Computed values

Cu3Sn in P63/mmc was studied in GGA-PBEsol, where its electronic density of states near the Fermi level (within about 0.4 eV) equals 0.264 states/eV per atom. Within GGA-PBEsol, Hf replacing vanadium (Hf$_{\mathrm{V}}$) (site 1 of 2) in strontium niobium vanadium oxide SrNb$_2$V$_2$O$_{11}$ in Cm, monoclinic (1 in 4) is found to have a total spin moment per cell of 1 Bohr magnetons. Sb substituting for Te (site 2 of 4) in AuGa5Te8 in C2 (1 in 16) was studied in PET-MAD-S 1.6+D3(BJ) (machine-learned potential), where its substitution energy E$_{sub}$ equals 0.9 eV. Within GGA-PBEsol, a neutral Se antisite on the S site (Se$_{\mathrm{S}}$) (site 2 of 5) in a sheet of Hf2 S5 Se1 Ti1 (27-atom cell) is found to have an ionisation energy of 5.8 eV. Within r²SCAN, Ni replacing Al (Ni$_{\mathrm{Al}}$) in intermetallic YScPt$_4$Al$_2$ in P$\bar{6}$m2, hexagonal (1 in 8) is found to have an electronic density of states near the Fermi level (within about 0.4 eV) of 0.493 states/eV per atom. Within r²SCAN+D3(BJ), Al1 Ba2 P1 Si1 in P2$_1$/m, monoclinic is found to have an effective mass of electrons of 0.41 m_0. A neutral vacant N site (Va$_{\mathrm{N}}$) in radium thorium nitride RaThN$_2$ in P6$_3$/mmc, hexagonal (32-atom cell, from the pure elements) was studied in optPBE-vdW (remark: doubtful: it includes the strain energy of another functional's geometry), where its energy of formation equals 2.9 eV. A neutral C vacancy (next to 6 Ta) in Ta2NbCN2 in Cm (36-atom cell, from the pure elements) was studied in GGA-PBEsol, where its energy of formation equals 2.0 eV. Within r²SCAN+D3(BJ), P replacing Se (P$_{\mathrm{Se}}$) (site 3 of 3) in Mo3 S5 Se3 Ti1 in P3m1, trigonal (1 in 9) is found to have an electronic density of states near the Fermi level (within about 0.4 eV) of 0.236 states/eV per atom. Within r²SCAN, As1 Bi2 La1 Te1 Y3 in C2/m, monoclinic is found to have a mean nearest-neighbour (NN) distance of lanthanum for a coordination number of 6 of 3.128 Å and a mean nearest-neighbour (NN) distance of yttrium for a coordination number of 6 of 3.128 Å. Within MS-B86bl, Fe replacing Ni (Fe$_{\mathrm{Ni}}$) (site 2 of 2) in intermetallic Sc$_4$CoNi$_3$ in P4/mmm, tetragonal (1 in 12) (remark: doubtful) is found to have a total spin moment per cell of 3.47 Bohr magnetons. Within GGA-PBEsol, a neutral Al antisite on the P site (Al$_{\mathrm{P}}$) (next to 1 Al and 3 In) in Al1 As3 In4 P2 in Cm, monoclinic (30-atom cell, from the pure elements) (remark: doubtful) is found to have an energy of formation of 2.8 eV.